First-principles data

r²SCAN run on Ca3Ag3SbAs2 in P-62m finished: ΔEf = -0.87 eV/atom
r²SCAN run on Sc4MnRh5 in P4/mmm finished: ΔEf = -0.95 eV/atom
r²SCAN run on Tl2ReF6 in P-3m1 finished: ΔEf = -2.25 eV/atom
r²SCAN run on SrCaGaSi in Amm2 finished: ΔEf = -0.56 eV/atom